With harmonic transition-state theory on r2SCAN+rVV10//rev-vdW-DF2, we obtain for the elementary step AlH(CH3)2* + TiCl4* → AlH(CH3)2Cl* + TiCl3* on the Al-terminated (110) surface of γ-TiAl (remark: the same calculation in rev-vdW-DF2 missed its lab check on barriers; a bond is so stretched that an adsorbate may be little more than its pieces; the energy of spin polarization is rev-vdW-DF2's; the slab's lower magnetic state isn't used) a log10 of the site-normalized backward rate constant in s⁻¹ at unit coverages, 300 °C of 6.5.
With r2SCAN-D4/SMD//B3LYP-D4, we obtain for the aqueous cleavage of the Si-O bond of SiF3-OSi(CH3)3 (a cluster model of a silylated oxide or low-k film) by OH⁻ (3 further explicit waters, etchant at 1 mol/L, associative path) (remark: this method missed its lab check; the change with temperature is unreliable) a per-bond log10 TST rate (rate in s⁻¹) for 1 M etchant at T = 80 °C of 3.3.